DFT results

According to TASK, an oxygen vacancy close to the interface between SiO2 and the polar faces of 4H-SiC (model 3) (2.7 Å deep in amorphous SiO2 measured from interface 1, SiO2 on the (0001) Si face of 4H-SiC, site bonded to 2 Si atoms) (remark: one site in one model; the same calculation in HSE06 missed its lab check) has a (+2/0) charge transition level above the VBM of 4H-SiC of 0.16 eV. According to ωB97M-V//ωB97X-D3(BJ), the complex between the products SiF3OC(CH3)(O) and HF of the gas-phase SiF4 + CH3C(O)OH protolysis (S = 0) (remark: not checked against measurements) has a relative enthalpy at 298 K (vs. separated reactants) of 18.7 kJ mol⁻¹. According to r2SCAN, O substituting for S at the Zn core of a 30° Shockley partial in cubic zinc sulfide ZnS (space group F-43m) (Burgers vector 1/6⟨112⟩, line along ⟨110⟩, glide plane (111), core structure: glide set, unreconstructed, one defect per 15.2 Å of line) (remark: not checked against measurements) has a Fermi level above the bulk VBM at which the defect at the core changes between charge states 0 and -2 of 1.80 eV. According to harmonic transition-state theory on RPBE//rev-vdW-DF2, N2O* → N2* + O* on Mo(110) already carrying 10.7 × 10¹⁴ CO/cm² (supercell area of 1.12 nm²) (remark: an adsorbed state may be short-lived; the layer rearranges into a higher form than its reference, and a lower one may exist; the reactant is unbound in this method, so this means little) has a 200 °C forward rate constant, log10(k/s⁻¹) of 12.3, a 300 °C forward rate constant, log10(k/s⁻¹) of 12.5 and a 400 °C forward rate constant, log10(k/s⁻¹) of 12.6. At the r2SCAN on r2SCAN+rVV10 geometries level, a surface W atom (bonded to 10 W, and to S of the adsorbate; 0.1 Å above the adsorbate-free surface's top heavy atom; one of 2 alike) beside intact adsorbed H2S on bare W(110) slab (surface coverage 0.88 nm⁻²) (remark: at best metastable, as a reacted form is lower) shows a Bader atomic charge q(W) in the electronic ground state of 0.12 e and an atoms-in-molecules (AIM) charge on W with the core vacancy present and its charge counted of -0.47 e. According to LDA on r2SCAN+rVV10 geometries, the Fe_Ti–V_O defect dipole at a (100) 180° ferroelectric domain wall in tetragonal BaTiO3 (a and b fixed to SrTiO3, charge state +1, defect sites at (0.5, 0.5, 0.5) and (0, 0.5, 0.5) in the non-polar parent cell, 65 Å² of wall per defect) (remark: not checked against measurements; uncorrected for its images' field, which can attract the wall) has a defect binding energy at the domain wall, where positive values favour binding of 0.042 eV and an absolute difference in defect energy between the two domains of 0.002 eV. At the LAK on r2SCAN geometries level, an O atom (bonded to 2 In and 1 Ga; to 2 In and 2 Ga without the defect; 2.84 Å from the defect) at interstitial H (charge -1; as H on metal; nearest metals Ga at 1.8 Å, In at 1.9 Å, Ga at 2.2 Å, Ga at 3.2 Å and Ga at 3.3 Å) in amorphous In-Ga-Zn-O (In:Ga:Zn = 1:4:1) (remark: such values missed their lab check; a learned potential made the glass; usually not the lowest form at this charge; includes a lasting rearrangement of the glass) shows a ¹⁷O quadrupolar coupling constant C_Q of 4.25 MHz. At the rev-vdW-DF2 level, RhF6 adsorbed on Rh(111) with an B precoverage of 23.8 nm⁻² (supercell area of 1.01 nm²) (remark: the surface itself rearranges; the layer rearranges into a lower form than its reference; an adsorbed state may be short-lived; the layer has a lower arrangement that the search missed) shows an adsorbate net charge from Bader charge analysis of -2.30 e, a work function change upon adsorption, ΔΦ of 2.04 eV and a top harmonic vibrational frequency of the adsorbed species of 671 1/cm.